Task: estimate the HSE06+D3 result for portlandite Ca(OH)2 (remark: the highest of several in any direction).
Answer: ω_LO(q → 0) 3887 1/cm